DFT results

| Compound | Symmetry | System | Functional | Remark | Net magnetic moment [μB/atom] |
|---|---|---|---|---|---|
| Hf3MoRu2 | - | (110) film, about 11 Å thick, with Fe for the outermost Ru | r2SCAN | doubtful | 0.38 |
| VCo3Ni4(100) slab | I4/mmm | 3.4 Å thick film | PBEsol+SOC | doubtful | 0.66 |
| Fe5Si | P-3m1 | - | PBEsol | - | 1.57 |
| RbNiInCl6(11-20) slab | P312 | 12.7 Å thick film | SOGGA | - | 0.22 |